First-principles data

## Au4AgIn [C2/m]
MACE-MPA-0 (machine-learned potential) results
compression modulus: 106 GPa

## Ta2GeSi3 [C2]
DFT (PBEsol) results
compression modulus: 178 GPa